DFT results

At the r²SCAN level, a Hf atom (bonded to 5 O at 2.02 to 2.13 Å and 1 N at 2.13 Å; bonded to the added N; 2.9 Å into the monoclinic HfO2(010) from the electrode's outer plane) at N on O's site (1.7 Å into the monoclinic HfO2(010) from the electrode's outer plane) in a stack of W(110)–monoclinic HfO<sub>2</sub>(010)–W(110) junction with O added at an areal density of 5.6 nm⁻² (remark: one small model of the interface) shows a Bader charge of Hf (ground state) of 2.65 e and a gain of electrons on the atom with a core hole (in the bands within about 1 eV of the Fermi level) of 0.36.

At the r²SCAN level, Pb on Hf's site in monoclinic HfO2 in P21/c (charge -2, atom: Hf with 7 O at 1.95 to 2.26 Å, 4.0 Å from the defect) shows a Bader charge of Hf (ground state) of 2.62 e and a change in the Bader charge of Hf (from the perfect crystal) of -0.03 e.